{"compound": "CaSnZnCdO4", "space_group": "Pm", "method": "SOGGA", "remark": "doubtful: the cell and its end members may not have kept one structure", "mixing enthalpy with respect to Pmm2 CaSnZn2O4 and Pmm2 CaSnCd2O4 [meV per atom]": -39.71}
{"compound": "orthorhombic platinum silicide", "system": "Be_Pt center, substituted fraction x = 1/16", "method": "PET-MAD-S 1.6 (machine-learned potential)", "energy of substitution [eV]": 2.1}
{"compound": "Bi2PoSe2", "space_group": "R3m", "system": "sheet, 2-layer-thick film", "method": "r²SCAN+rVV10", "remark": "doubtful", "VBM depth below vacuum [eV]": 6.2}
{"compound": "ordered ZrW0.5Mo0.5S4", "space_group": "Pmm2", "system": "V_S^× center (next to 2 Mo and 1 Zr), 24-atom host supercell", "method": "r²SCAN+D3(BJ)", "average outward displacement of the defect's nearest neighbors [Å]": 0.169, "greatest distance moved by any host atom [Å]": 0.542}